## the reaction CH3I* → CH3* + I* on Co/Si-terminated CoSi(100)
harmonic transition-state theory on rev-vdW-DF2 results
remark: this method missed its lab check on barriers
log10 of the forward rate constant in s⁻¹ (200 °C): 7.4
log10 of the forward rate constant in s⁻¹ (300 °C): 8.2
log10 of the forward rate constant in s⁻¹ (400 °C): 8.8
log10 of the backward rate constant in s⁻¹ (300 °C, per site at unit coverages): -0.3
log10 of the reaction probability per collision from the gas (300 °C): 0.0

## the reaction SiHBr2* → SiHBr* + Br* on Si-terminated hexagonal MoSi2(10-11)
harmonic transition-state theory on optB88-vdW//rev-vdW-DF2 results
remark: the same calculation in rev-vdW-DF2 missed its lab check on barriers; the surface itself rearranges; an earlier saddle may be higher
log10 of the forward rate constant in s⁻¹ (200 °C): 11.8
log10 of the forward rate constant in s⁻¹ (300 °C): 11.9
log10 of the forward rate constant in s⁻¹ (400 °C): 12.0
log10 of the backward rate constant in s⁻¹ (300 °C, per site at unit coverages): 5.2

## decomposition of adsorbed cyclo[CH(SiI3)CHCHCHCH] to surface-bound cyclopentadienyl and SiI3 on the silicon-terminated (021) face of C49-TiSi2 (lattice constants a < c < b)
harmonic transition-state theory on rev-vdW-DF2 results
remark: this method missed its lab check on barriers
log10 of the forward rate constant in s⁻¹ (200 °C): 4.1
log10 of the forward rate constant in s⁻¹ (300 °C): 5.9
log10 of the forward rate constant in s⁻¹ (400 °C): 7.2
log10 of the reaction probability per collision from the gas (300 °C): -2.4

## Mo(111): MoO2(acac)* -> MoO2* + acac*, acac: acetylacetonate
harmonic transition-state theory on RPBE//rev-vdW-DF2 results
remark: an earlier saddle may be higher; no saddle, and the path may rise further
log10 of the forward rate constant in s⁻¹ (200 °C): 8.6
log10 of the forward rate constant in s⁻¹ (300 °C): 9.4
log10 of the forward rate constant in s⁻¹ (400 °C): 10.0
log10 of the backward rate constant in s⁻¹ (300 °C, per site at unit coverages): 3.0

## H loss from AlH(N(CH3)3)* to form Al(N(CH3)3)* + H* on IrAl(110) (Al/Ir-terminated)
harmonic transition-state theory on r2SCAN+rVV10//rev-vdW-DF2 results
remark: the same calculation in rev-vdW-DF2 missed its lab check on barriers; a bond is so stretched that an adsorbate may be little more than its pieces
log10 of the forward rate constant in s⁻¹ (200 °C): 12.6
log10 of the forward rate constant in s⁻¹ (300 °C): 12.7
log10 of the forward rate constant in s⁻¹ (400 °C): 12.8

## reaction Zn(C2H5)(acac)* → Zn(acac)* + C2H5* on Ni(111), acac: acetylacetonate
harmonic transition-state theory on r2SCAN+rVV10//rev-vdW-DF2 results
remark: the same calculation in rev-vdW-DF2 missed its lab check on barriers; no saddle, as the path falls straight to the products
log10 of the forward rate constant in s⁻¹ (200 °C): 7.9
log10 of the forward rate constant in s⁻¹ (300 °C): 8.6
log10 of the forward rate constant in s⁻¹ (400 °C): 9.1
log10 of the backward rate constant in s⁻¹ (300 °C, per site at unit coverages): 7.2
log10 of the reaction probability per collision from the gas (300 °C): 0.0

## the reaction Ru(Me-amd)2* → Ru(CH3NC(CH3)NCH2)(Me-amd)* + H* on Al-terminated RuAl(100), Me-amd: N,N'-dimethylacetamidinate
harmonic transition-state theory on optB88-vdW//rev-vdW-DF2 results
remark: the same calculation in rev-vdW-DF2 missed its lab check on barriers; the barrier may be too low, as DFT didn't follow the whole path
log10 of the forward rate constant in s⁻¹ (200 °C): -1.0
log10 of the forward rate constant in s⁻¹ (300 °C): 1.3
log10 of the forward rate constant in s⁻¹ (400 °C): 2.9
log10 of the backward rate constant in s⁻¹ (300 °C, per site at unit coverages): -1.4

## reaction AlCpCl* → Al(Cp)* + Cl* on Al-terminated γ-TiAl(110)
harmonic transition-state theory on rev-vdW-DF2 results
remark: this method missed its lab check on barriers
log10 of the forward rate constant in s⁻¹ (200 °C): 10.0
log10 of the forward rate constant in s⁻¹ (300 °C): 10.5
log10 of the forward rate constant in s⁻¹ (400 °C): 10.8
log10 of the backward rate constant in s⁻¹ (300 °C, per site at unit coverages): 12.3